{"compound": "(101) surface of α-cristobalite SiO2 with a single-silanol density of 4.9 nm⁻²", "system": "O atom (in Cl2HO3Si; bonded to H and O; accepting an H bond from O, donating an H bond to O) of the adsorbed product of the step O-SiHCl2* + O3 → O-SiCl2(OOOH)* (earlier: SiHCl3 binds at O-H and loses Cl as HCl), adsorbed at an areal density of 0.61/nm²", "method": "r²SCAN ΔSCF on r²SCAN+rVV10 geometries", "remark": "its lab check passed, but had no case like this; the product may have lower forms; less sure, as electrons probably drifted into a level that the hole pulls down", "O 1s binding energy (referenced to the vacuum level of the adsorbate-free surface, calibrated to one measured line) [eV]": 539.73, "O 1s relative binding energy (substrate line set to zero) [eV]": 1.76, "final-state (screening) contribution to the O 1s binding energy shift from the substrate line [eV]": -0.01}